{"formula": "Ti2NbIn", "sg": "Fm-3m", "case": "(110) surface, 4.6 Å film", "xc": "r²SCAN", "WF [eV]": 4.3}